HSE06-D3(BJ)//r2SCAN+rVV10 gives the etch reaction NiF2(s) + PMe3(g) → NiF2(PMe3)(g) of bulk NiF2 in P42/mnm (remark: only r2SCAN+rVV10 has a lab check's verdict; a structure isn't fully relaxed; another spin state is close in energy) an overall ΔE per removed atom of 1.98 eV.